Relaxed structures from a DFT study of N on O's site next to Ti on Mg's site in MgO (Fm-3m)

They can include metastable forms, forms that only their symmetry keeps from distorting, and reference structures, such as a clean host or a free molecule. Many lattices were held, and may come from another functional. Learned potentials proposed many of the starting structures, and made any amorphous part.

A supercell with the defect (38 Mg, 1 N, 38 O and 1 Ti atoms, charge +1), relaxed in r2SCAN:
78
Lattice="-6.3057 4.2038 -6.3057 4.2038 6.3057 -6.3057 6.3057 -4.2038 -6.3057" pbc="T T T"
O 4.194 6.306 -16.886
Mg 2.103 4.209 -14.72
O 4.203 4.214 -14.718
Mg 6.306 4.2 -14.71
O 2.11 6.304 -14.722
Mg 4.201 6.306 -14.689
O -0.009 2.032 -12.611
Mg 2.138 2.144 -12.612
O 4.204 2.107 -12.612
Mg 6.293 2.101 -12.612
O 8.425 2.103 -12.612
Mg 0 4.227 -12.612
O 2.093 4.204 -12.612
Mg 4.209 4.208 -12.612
O 6.304 4.202 -12.612
O -0.006 6.311 -12.612
Mg 2.107 6.303 -12.612
Mg 0.037 8.368 -12.612
Mg 2.139 0 -10.468
O 4.209 -0.001 -10.503
Mg 6.304 0.001 -10.513
O 8.412 0.005 -10.516
O -2.095 2.099 -10.515
Mg 0.002 2.131 -10.48
O 2.1 2.112 -10.499
Mg 4.204 2.101 -10.509
O 6.302 2.099 -10.513
Mg 8.384 2.102 -10.513
Mg -2.099 4.201 -10.515
O 0.001 4.201 -10.52
Mg 2.103 4.209 -10.503
O 4.203 4.214 -10.505
Mg 6.306 4.2 -10.513
O -2.101 6.309 -10.522
Mg 0.003 6.304 -10.503
O 2.11 6.304 -10.501
Mg 4.201 6.306 -10.534
Mg -2.102 8.379 -10.481
O -0.004 8.398 -10.5
O 4.211 -2.105 -8.403
Mg 6.307 -2.073 -8.437
O 2.095 0 -8.408
Mg 4.207 -0.003 -8.402
O 6.307 -0.003 -8.398
Mg -2.102 2.098 -8.411
O 0.001 2.093 -8.412
Mg 2.102 2.107 -8.402
O 4.204 2.105 -8.395
Mg 6.308 2.1 -8.415
Mg -4.167 4.204 -8.45
O -2.097 4.203 -8.414
Mg -0.002 4.205 -8.405
O 2.107 4.209 -8.401
Mg 4.204 4.175 -8.436
O 6.302 4.194 -8.418
O -4.206 6.316 -8.419
Mg -2.101 6.305 -8.409
O -0.003 6.302 -8.404
Mg 2.079 6.306 -8.405
O 4.194 6.306 -8.337
Mg 4.181 -2.106 -6.306
O 0.001 0 -6.306
Mg 2.102 -0.001 -6.306
O 4.211 -0.012 -6.306
O -2.097 2.097 -6.306
Mg -0.001 2.103 -6.306
O 2.111 2.108 -6.306
Mg 4.2 2.078 -6.306
Ti -6.132 4.204 -6.306
N -4.324 4.204 -6.306
Mg -2.096 4.201 -6.306
O -0.002 4.203 -6.306
Mg 2.078 4.207 -6.306
O 4.194 4.275 -6.306
O 2.095 0 -4.204
Mg -2.102 2.098 -4.2
O 0.001 2.093 -4.199
Mg 2.102 2.107 -4.21

A supercell with the defect (38 Mg, 1 N, 38 O and 1 Ti atoms, charge +1), relaxed in HSE06:
78
Lattice="-6.3057 4.2038 -6.3057 4.2038 6.3057 -6.3057 6.3057 -4.2038 -6.3057" pbc="T T T"
O 4.194 6.306 -16.895
Mg 2.103 4.209 -14.721
O 4.203 4.215 -14.719
Mg 6.306 4.2 -14.71
O 2.111 6.304 -14.723
Mg 4.201 6.306 -14.689
O -0.009 2.023 -12.612
Mg 2.138 2.143 -12.612
O 4.203 2.106 -12.612
Mg 6.293 2.101 -12.612
O 8.432 2.103 -12.612
Mg 0 4.228 -12.612
O 2.092 4.204 -12.612
Mg 4.209 4.208 -12.612
O 6.304 4.201 -12.612
O -0.007 6.312 -12.612
Mg 2.107 6.303 -12.612
Mg 0.037 8.369 -12.612
Mg 2.139 0 -10.469
O 4.208 -0.001 -10.504
Mg 6.303 0.001 -10.513
O 8.412 0.005 -10.516
O -2.095 2.099 -10.515
Mg 0.002 2.131 -10.48
O 2.1 2.113 -10.498
Mg 4.204 2.101 -10.509
O 6.302 2.099 -10.514
Mg 8.385 2.103 -10.514
Mg -2.099 4.201 -10.515
O 0.001 4.2 -10.52
Mg 2.103 4.209 -10.503
O 4.203 4.215 -10.504
Mg 6.306 4.2 -10.513
O -2.101 6.309 -10.523
Mg 0.003 6.304 -10.503
O 2.111 6.304 -10.501
Mg 4.201 6.306 -10.534
Mg -2.102 8.379 -10.481
O -0.004 8.397 -10.499
O 4.211 -2.105 -8.403
Mg 6.307 -2.073 -8.437
O 2.094 0 -8.409
Mg 4.207 -0.003 -8.402
O 6.307 -0.003 -8.397
Mg -2.102 2.098 -8.411
O 0.001 2.092 -8.412
Mg 2.102 2.107 -8.402
O 4.205 2.105 -8.395
Mg 6.308 2.1 -8.415
Mg -4.167 4.204 -8.449
O -2.097 4.203 -8.414
Mg -0.002 4.205 -8.405
O 2.106 4.209 -8.401
Mg 4.204 4.175 -8.436
O 6.302 4.194 -8.418
O -4.206 6.317 -8.419
Mg -2.102 6.305 -8.409
O -0.003 6.302 -8.404
Mg 2.079 6.306 -8.404
O 4.194 6.306 -8.328
Mg 4.181 -2.106 -6.306
O 0.001 0 -6.306
Mg 2.102 -0.001 -6.306
O 4.212 -0.012 -6.306
O -2.098 2.097 -6.306
Mg -0.001 2.103 -6.306
O 2.112 2.109 -6.306
Mg 4.2 2.078 -6.306
Ti -6.127 4.204 -6.306
N -4.332 4.204 -6.306
Mg -2.098 4.201 -6.306
O -0.002 4.203 -6.306
Mg 2.078 4.208 -6.306
O 4.193 4.284 -6.306
O 2.094 0 -4.203
Mg -2.102 2.098 -4.2
O 0.001 2.093 -4.199
Mg 2.102 2.107 -4.21

A supercell with the defect (38 Mg, 1 N, 38 O and 1 Ti atoms, charge +1), relaxed in PBEsol:
78
Lattice="-6.3057 4.2038 -6.3057 4.2038 6.3057 -6.3057 6.3057 -4.2038 -6.3057" pbc="T T T"
O 4.193 6.306 -16.891
Mg 2.103 4.209 -14.72
O 4.203 4.214 -14.719
Mg 6.306 4.2 -14.71
O 2.11 6.305 -14.722
Mg 4.201 6.306 -14.69
O -0.009 2.027 -12.612
Mg 2.136 2.14 -12.612
O 4.204 2.107 -12.612
Mg 6.293 2.101 -12.612
O 8.432 2.103 -12.612
Mg 0 4.226 -12.612
O 2.092 4.204 -12.612
Mg 4.209 4.208 -12.612
O 6.305 4.201 -12.612
O -0.007 6.312 -12.612
Mg 2.107 6.303 -12.612
Mg 0.035 8.372 -12.612
Mg 2.137 0 -10.472
O 4.209 0 -10.503
Mg 6.304 0.001 -10.512
O 8.413 0.006 -10.516
O -2.094 2.098 -10.515
Mg 0.002 2.129 -10.482
O 2.099 2.111 -10.5
Mg 4.204 2.101 -10.509
O 6.303 2.099 -10.513
Mg 8.385 2.103 -10.514
Mg -2.099 4.201 -10.515
O 0.001 4.2 -10.52
Mg 2.103 4.209 -10.503
O 4.203 4.214 -10.504
Mg 6.306 4.2 -10.513
O -2.101 6.309 -10.522
Mg 0.003 6.304 -10.503
O 2.111 6.305 -10.501
Mg 4.201 6.306 -10.533
Mg -2.102 8.381 -10.483
O -0.005 8.399 -10.501
O 4.212 -2.105 -8.403
Mg 6.308 -2.075 -8.435
O 2.094 0 -8.409
Mg 4.207 -0.003 -8.403
O 6.307 -0.004 -8.397
Mg -2.102 2.099 -8.411
O 0.001 2.093 -8.413
Mg 2.102 2.107 -8.402
O 4.205 2.105 -8.395
Mg 6.309 2.1 -8.414
Mg -4.169 4.204 -8.446
O -2.097 4.203 -8.414
Mg -0.002 4.205 -8.405
O 2.107 4.209 -8.401
Mg 4.204 4.177 -8.434
O 6.301 4.196 -8.417
O -4.207 6.315 -8.418
Mg -2.101 6.305 -8.408
O -0.003 6.303 -8.404
Mg 2.08 6.306 -8.404
O 4.193 6.306 -8.332
Mg 4.182 -2.107 -6.306
O 0.001 0 -6.306
Mg 2.102 -0.001 -6.306
O 4.211 -0.013 -6.306
O -2.097 2.097 -6.306
Mg 0 2.103 -6.306
O 2.111 2.109 -6.306
Mg 4.201 2.079 -6.306
Ti -6.136 4.204 -6.306
N -4.324 4.204 -6.306
Mg -2.1 4.202 -6.306
O -0.002 4.203 -6.306
Mg 2.079 4.208 -6.306
O 4.193 4.28 -6.306
O 2.094 0 -4.203
Mg -2.102 2.099 -4.201
O 0.001 2.093 -4.199
Mg 2.102 2.107 -4.209

A supercell with the defect (38 Mg, 1 N, 38 O and 1 Ti atoms, charge +1), relaxed in RPBE:
78
Lattice="-6.3057 4.2038 -6.3057 4.2038 6.3057 -6.3057 6.3057 -4.2038 -6.3057" pbc="T T T"
O 4.194 6.306 -16.881
Mg 2.103 4.209 -14.719
O 4.203 4.214 -14.718
Mg 6.306 4.2 -14.71
O 2.11 6.305 -14.722
O -0.009 2.037 -12.612
Mg 2.136 2.141 -12.612
O 4.204 2.106 -12.612
Mg 6.294 2.1 -12.612
O 8.428 2.102 -12.612
Mg 0 4.225 -12.612
O 2.093 4.205 -12.612
Mg 4.209 4.208 -12.612
O 6.304 4.201 -12.612
O -0.007 6.311 -12.612
Mg 2.107 6.303 -12.612
Mg 0.035 8.371 -12.612
Mg 2.137 0 -10.471
O 4.209 -0.001 -10.504
Mg 6.304 0.001 -10.513
O 8.413 0.006 -10.516
O -2.094 2.098 -10.515
Mg 0.002 2.13 -10.481
O 2.099 2.11 -10.501
Mg 4.204 2.101 -10.509
O 6.302 2.099 -10.513
Mg 8.385 2.103 -10.512
Mg -2.099 4.201 -10.515
O 0.001 4.201 -10.519
Mg 2.103 4.209 -10.504
O 4.203 4.214 -10.505
Mg 6.306 4.2 -10.514
O -2.101 6.308 -10.521
Mg 0.003 6.304 -10.503
O 2.11 6.305 -10.501
Mg -2.102 8.38 -10.482
O -0.005 8.4 -10.501
O 4.212 -2.105 -8.403
Mg 6.307 -2.074 -8.436
Mg -0.002 0.001 -8.386
O 2.095 0 -8.408
Mg 4.206 -0.002 -8.403
O 6.307 -0.003 -8.398
Mg -2.102 2.099 -8.41
O 0.001 2.093 -8.412
Mg 2.102 2.106 -8.402
O 4.205 2.104 -8.396
Mg 6.309 2.1 -8.414
Mg -4.168 4.204 -8.447
O -2.097 4.203 -8.414
Mg -0.002 4.205 -8.405
O 2.108 4.209 -8.401
Mg 4.204 4.176 -8.436
O 6.301 4.196 -8.416
O -4.207 6.314 -8.417
Mg -2.101 6.305 -8.408
O -0.003 6.303 -8.404
Mg 2.079 6.306 -8.405
O 4.194 6.306 -8.342
Mg 4.181 -2.105 -6.306
O 0.001 0 -6.306
Mg 2.101 -0.001 -6.306
O 4.211 -0.012 -6.306
O -2.097 2.098 -6.306
Mg 0 2.103 -6.306
O 2.111 2.108 -6.306
Mg 4.201 2.08 -6.306
Ti -6.134 4.204 -6.306
N -4.318 4.204 -6.306
Mg -2.1 4.202 -6.306
O -0.002 4.203 -6.306
Mg 2.079 4.206 -6.306
O 4.194 4.269 -6.306
Mg -0.002 0.001 -4.226
O 2.095 0 -4.204
Mg -2.102 2.099 -4.202
O 0.001 2.093 -4.2
Mg 2.102 2.106 -4.209
